- CaIn6Sn (P4/mmm), Mg substituting for In (site 1 of 2), 1 in 24: PET-MAD-S 1.6 (machine-learned potential) energy of substitution -0.03 eV
- hexagonal B2Co3Lu (P6/mmm, hexagonal), Sc atom occupying a Lu lattice site (Sc_{Lu}), substituted fraction x = 1/6: r2SCAN energy of substitution -0.11 eV
- orthorhombic AgGe4La2Pt3 (C222, orthorhombic), Sb atom occupying a Ge lattice site (Sb_{Ge}) (site 3 of 3), substituted fraction x = 1/12: PBEsol energy of substitution -0.12 eV
- Sb2Se2Te (R3m), Ni substituting for Sb (next to 3 Se and 3 Te), 1 in 14: LDA (remark: doubtful: it includes the strain energy of another functional's geometry) energy of substitution 1.23 eV
- rhombohedral Co2FeNiSe6 (R3, rhombohedral), Cd atom occupying a Co lattice site (Cd_{Co}) (site 1 of 2), substituted fraction x = 1/6: PET-OMat-S (machine-learned potential) energy of substitution 0.68 eV
- monoclinic AsP3Si2Zn2 (C2, monoclinic), Te atom occupying an As lattice site (Te_{As}), substituted fraction x = 1/4: PBEsol energy of substitution 1.18 eV
- Cu2CdSiS2Se2 (C2), Bi substituting for Cd, 1 in 4: HSE06 (remark: doubtful: it includes the strain energy of another functional's geometry) energy of substitution 2.46 eV
- dolomite-type B2BaO6Sn, vanadium atom occupying a Sn lattice site, substituted fraction x = 1/4: AM05 (remark: doubtful: it includes the strain energy of another functional's geometry) energy of substitution -1.97 eV
- alpha-quartz O2Si, Cd atom occupying a Si lattice site (Cd_{Si}), substituted fraction x = 1/18: vdW-DF-cx (remark: doubtful: it includes the strain energy of another functional's geometry) energy of substitution 10.85 eV
- monoclinic CoHfNbSi2 (C2/m, monoclinic), Zn atom occupying a Si lattice site (Zn_{Si}) (next to 3 Co, 4 Hf, 1 Nb and 1 Si), substituted fraction x = 1/12: PBEsol energy of substitution 2.03 eV
- In2GaP2As (I-4m2), Si substituting for Ga, 1 in 5: r2SCAN energy of substitution 1.59 eV
- rhombohedral Ga3O7V (R3m, rhombohedral), Ge atom occupying a Ga lattice site (Ge_{Ga}), substituted fraction x = 1/9: PBEsol energy of substitution 1.87 eV
- FI2La, Ba atom occupying a La lattice site (Ba_{La}) in a sheet, substituted fraction x = 1/9: r2SCAN energy of substitution 2.30 eV
- cubic Fe3Ir (Fm-3m, cubic), Co atom occupying a Fe lattice site (Co_{Fe}) (next to 8 Fe), substituted fraction x = 1/24: PET-OMat-S (machine-learned potential) energy of substitution 0.12 eV
- InAl5N3As3 (Cm), Ge substituting for As (site 2 of 3), 1 in 9: HSE06 (remark: doubtful: it includes the strain energy of another functional's geometry) energy of substitution 2.01 eV
- hexagonal BiK2Rb (P-6m2, hexagonal), Sr atom occupying a K lattice site (Sr_{K}) (next to 3 Bi and 6 K), substituted fraction x = 1/12: BLYP (remark: doubtful: it includes the strain energy of another functional's geometry) energy of substitution -0.18 eV
- tetragonal AlB2Ir5Mg2 (P4/mbm, tetragonal), Fe atom occupying an Ir lattice site (Fe_{Ir}) (4-fold site), substituted fraction x = 1/20: mBEEF (remark: doubtful: it includes the strain energy of another functional's geometry) energy of substitution 0.60 eV
- 1T-S2Ti, Ni atom occupying a Ti lattice site (Ni_{Ti}), substituted fraction x = 1/9: LDA (remark: doubtful: it includes the strain energy of another functional's geometry) energy of substitution 3.97 eV
- monoclinic PSe3Sn (P21/c, monoclinic), Te atom occupying a Se lattice site (Te_{Se}) (site 2 of 3), substituted fraction x = 1/24: r²SCAN+rVV10 (remark: doubtful: it includes the strain energy of another functional's geometry) energy of substitution 0.45 eV
- hexagonal Ni12P7Y2 (P-6, hexagonal), S atom occupying a P lattice site (S_{P}) (3-fold site), substituted fraction x = 1/14: PET-OMat-S (machine-learned potential) energy of substitution 0.63 eV
- rhombohedral CSY2 (R-3m, rhombohedral), P atom occupying a C lattice site (P_{C}), substituted fraction x = 1/7: MS-PBEl (remark: doubtful: it includes the strain energy of another functional's geometry) energy of substitution -2.25 eV
- zinc-blende GaN, vanadium atom occupying a Ga lattice site, substituted fraction x = 1/16: LDA (remark: doubtful: it includes the strain energy of another functional's geometry) energy of substitution 0.88 eV
- cubic CoCuTi2 (Fm-3m, cubic), Ni atom occupying a Cu lattice site (Ni_{Cu}), substituted fraction x = 1/8: HSE06 energy of substitution -0.60 eV
- cubic PuRh2 (Fd-3m, cubic), Ni atom occupying a Rh lattice site (Ni_{Rh}), substituted fraction x = 1/16: PET-OMat-S (machine-learned potential) energy of substitution 0.02 eV
- trigonal BiIrY (P31m, trigonal), Sc atom occupying an Y lattice site (Sc_{Y}), substituted fraction x = 1/9: HSE06 (remark: doubtful: it includes the strain energy of another functional's geometry) energy of substitution 0.24 eV
- beta-O2Se, Cu atom occupying a Se lattice site (Cu_{Se}) (site 1 of 2), substituted fraction x = 1/16: rVV10 (remark: doubtful: the cell's symmetry or starting geometry may have kept it from a lower structure) energy of substitution 2.77 eV
- hexagonal PtSrZn (P63/mmc, hexagonal), Ga atom occupying a Zn lattice site (Ga_{Zn}), substituted fraction x = 1/8: r2SCAN (remark: doubtful) energy of substitution -0.41 eV
- trigonal Ag2Zn7 (P-31m, trigonal), Cd atom occupying an Ag lattice site (Cd_{Ag}), substituted fraction x = 1/6: PBEsol energy of substitution 0.44 eV
- monoclinic Si5Sn2 (C2/m, monoclinic), B atom occupying a Si lattice site (B_{Si}) (site 2 of 5), substituted fraction x = 1/30: r2SCAN energy of substitution 1.33 eV
- tetragonal AgAl2Co (I-4m2, tetragonal), Mn atom occupying a Co lattice site (Mn_{Co}), substituted fraction x = 1/9: r2SCAN (remark: doubtful: it includes the strain energy of another functional's geometry) energy of substitution 0.01 eV
- NaCu3V4O12 (Im-3), Cd substituting for Cu, 1 in 6: r2SCAN (remark: doubtful: the cells may differ in a second way, such as a distortion that only some of them made, so their differences needn't come from the stated change) energy of substitution -0.82 eV
- BaPtSnGe2 (I4mm), Pd substituting for Pt, 1 in 5: r2SCAN energy of substitution 0.39 eV